Simulation summary

Formula & Symmetry & System & Method & Remark & Result \\
\hline
(001)-oriented IrO$_{4}$Y surface & P2$_{1}$/c & 7.2 Å film & SCAN+rVV10 & doubtful: it includes the strain energy of another functional's geometry & E$_{surf}$ 1.54 J/m^2 \\
spinel Mg$_{2}$O$_{4}$V & - & substitutional aluminum impurity at the magnesium site, 1 in 8 & PBEsol & - & electronic DOS in a window of about ±0.4 eV centered on the Fermi energy 0.367 states/eV per atom; spin polarization P close to the Fermi level 99.98 %; net spin magnetisation per cell 5 μB; maximum spin magnetic moment on a single atom 1.082 μB \\
(101)-oriented Co$_{3}$ScTi$_{2}$ surface & P4/mmm & 11.3 Å film & vdW-DF2 & doubtful: it includes the strain energy of another functional's geometry & E$_{surf}$ 1.90 J/m^2 \\
VMoSi & P-62m & - & r2SCAN & - & ρ$_{calc}$ 6.908 g/cm³; mean distance to the closest neighbouring atom 2.498 Å; lattice parameter a 6.796 Å; c 3.155 Å; average distance between V and its 11 nearest neighbours 2.741 Å \\
MnNb$_{2}$S$_{6}$ & C2/m & sheet, 1 layer & r2SCAN+rVV10 & not the ground state & heat of formation -1.04 eV per atom \\
Sr2AuCu & P21/m & (100) surface, 11.5 Å film & r2SCAN & - & calculated energy band gap 0.00 eV \\
CaMg$_{4}$Pd$_{2}$ & P4$_{2}$/mnm & - & PBEsol & without LO-TO splitting & highest phonon wavenumber at q = 0 (without LO–TO splitting) 332 cm^-1 \\
Au$_{6}$MgNi & P4/mmm & neutral gold antisite on the nickel site, 32-atom cell & PBEsol+DMFT & - & largest screened d-shell local moment in the paramagnetic phase 0.565 μB; largest instantaneous d-shell moment m$_{inst}$ 1.004 μB \\
(110)-oriented Mo$_{5}$V$_{4}$ surface & I4/mmm & 12.9 Å film & optB86b-vdW & doubtful: it includes the strain energy of another functional's geometry & E$_{surf}$ 3.00 J/m^2 \\
(010)-oriented CSe$_{5}$Y$_{6}$ surface & C2/m & 5.9 Å film & HSE06 & - & calculated energy band gap 0.00 eV \\
TaSi$_{2}$ (tantalum disilicide) & P3$_{1}$12 & substitutional gallium impurity at the tantalum site, 1 in 9 & HSE06 & doubtful: the average over energy may be far from the value at the Fermi level itself, and can even change the other way & electronic DOS in a window of about ±0.4 eV centered on the Fermi energy 0.236 states/eV per atom \\
(100)-oriented AsNpTe surface & P4/nmm & 6.1 Å film & PBEsol & - & net spin moment 1.14 μ_B/atom \\